Computed values

* orthorhombic LaRhO₃(100)/trigonal Si₃N₄(10-10) heterojunction: r²SCAN+rVV10 with HSE06 band edges valence offset (film less substrate) -0.21 eV, conduction offset (film less substrate) -4.21 eV
* cubic CdSe(110)/tetragonal InGaAs₂(100) [zincblende (110)] heterojunction: r²SCAN+rVV10 with dielectric-dependent hybrid r²SCAN band edges (remark: not checked against measurements) valence offset (film less substrate) -1.13 eV, conduction offset (film less substrate) 0.04 eV